Calculated properties

1. subsurface interstitial B under the Ni-terminated δ-Ni2Si(100) surface, axes b < a < c, 1.9 B atoms/nm², most stable site 2.15 to 4.3 Å deep: r2SCAN+rVV10 on rescaled rev-vdW-DF2 geometries (remark: the same calculation in rev-vdW-DF2 missed its lab check on pure metals; a host atom moved far off its site; metastable, as a structure with a displaced host atom lies lower) ΔE relative to on-surface B 1.25 eV